First-principles data

RPBE//r²SCAN+rVV10 gives the reaction 1/2 F2(g) → F(surface) on F-covered Mo(100) at a coverage of 10.1 F atoms/nm², starting from the clean surface (in-plane supercell area: 0.79 nm2) (remark: r2SCAN+rVV10 missed its lab check; r2SCAN+rVV10's magnetism here may be an artefact) a mean energy of reaction for building up this coverage from zero of -3.94 eV and an average reaction energy from 7.6 per nm² to this coverage of -3.73 eV. CCSD(T)//PBE0-D3(BJ) gives the gas-phase reaction SiMe3(NHSiMe3) + HF → SiMe2F(NHSiMe3) + CH4 (remark: not checked against measurements; the barrier from the reactants' complex may be much higher) an enthalpy of activation, ΔH‡, at T = 298 K for a single step, with separated reactants as the zero of enthalpy of 133.3 kJ mol⁻¹. r2SCAN predicts that Arᵢ diffusion in TiN [Fm3̄m, cubic] (in its equilibrium configuration Ar kicks out a host N atom and occupies its site) (remark: not checked against measurements; the small cell strains the interstitial, raising its energy; the small cell strains the saddle, raising its energy) has a migration energy for three-dimensional diffusion excluding zero-point energy of 1.55 eV and an activation barrier for 3D migration including zero-point vibrational energy of 1.55 eV. rev-vdW-DF2//r²SCAN+rVV10 gives tetrakis(ethylmethylamido)hafnium adsorbed on AlN(0001) with θ(NH₂) = 0.75 and θ(NH₃) = 0.25 per top-layer Al atom (1.00 nm² periodic slab model) (remark: not checked against measurements; crowded by its periodic images; the polar slab has an unscreened field) an adsorption energy of the intact molecule, negative when bound of -0.88 eV.